Simulation summary

InGaZnO4 (P2/m), Ir on Ga's site, Ga and Zn ordered in rows, charge +3, spin 1/2, about Cs symmetry, nucleus: In with 6 O at 2.12 to 2.31 Å, 3.71 Å from the atom with the most spin, mean of 2 alike
functional: PBEsol on HSE06 geometries
remark: the isotropic part lacks core polarization
Fermi contact hyperfine parameter a of ¹¹⁵In: -17.7 MHz
anisotropic ¹¹⁵In hyperfine interaction constant b (A∥ = a + 2b): 2.68 MHz

a-HfO$_2$ with an OH site density of 6.7 sites/nm², reaction [C6H5N]H* + Hf(NEtMe)4 → [C6H5N]Hf(NEtMe)3* + HNEtMe (Hf(NEtMe)4 = tetrakis(ethylmethylamido)hafnium) at a full inhibitor layer of aniline (bound by aniline + OH* → C6H6N* + H2O; 4.2 per nm²), A = 1.19 nm² per cell
functional: ωB97M-V//r2SCAN+rVV10
remark: not checked against measurements; a higher saddle may lie on the way; an unconfirmed saddle; one patch of a glass that a learned potential made
transition-state energy referenced to the reactants at infinite separation: 1.34 eV